formula	symmetry	system	functional	theoretical band-gap energy [eV]
Cs2SeF4Cl2	I4/m	(101) surface, 5.8 Å film	HSE06	4.1